LaAu5In (I-4m2) was studied in r²SCAN, where its permittivity at 633 nm (ε1) equals -5.8 and its permittivity at 633 nm (ε2) equals 26. TlAgFeBr4 (I-4) was studied in r2SCAN+U+rVV10, where its site moments (Fe) equals 3.59 μB. Within r²SCAN, the 193Ir Mössbauer spectrum of tetragonal Ti5Ir4Ga (P4/mmm) is found to have a mean isomer shift against Ir metal of 1.47 mm/s. tetragonal Mn3Ir (P4/mmm) was studied in r²SCAN, where its plasma frequency equals 3.52 eV, its rms Fermi velocity equals 3.83 ×10⁵ m/s, its resistivity times mean free path equals 16.1 ×10⁻¹⁶ Ω m², its lowest plasma frequency equals 3.17 eV, its highest plasma frequency equals 3.69 eV and its resistivity times mean free path along best axis equals 15.1 ×10⁻¹⁶ Ω m². Within r²SCAN, hexagonal Hf2Fe3Ge (P63/mmc) is found to have a states at the Fermi level per eV per atom of its element (Hf 5d) of 0.37, a states at the Fermi level per eV per atom of its element (Fe 3d) of 0.34, a states at the Fermi level per eV per atom of its element (Ge 4s) of 0.012 and a states at the Fermi level per eV per atom of its element (Ge 4p) of 0.17. rhombohedral Ba2Ti7O16 (R-3) was studied in r2SCAN shifted to the HSE06 gap, where its refractive index at 589 nm (across c) equals 2.44 and its refractive index at 589 nm (along c) equals 2.57. orthorhombic TiIn (Pmma) was studied in r²SCAN, where its mean Bader basin volume (Ti) equals 14.3 Å³ and its mean Bader basin volume (In) equals 24.6 Å³. Within r2SCAN+U+rVV10, trigonal KCaMoCl6 (P-31c) is found to have a field gradient Vzz (Cl) of 10.1 ×10²¹ V/m², a field gradient's asymmetry (Cl) of 0.45, a quadrupole coupling size (Cl) of 19.9 MHz and a highest NQR line (Cl) of 10.3 MHz.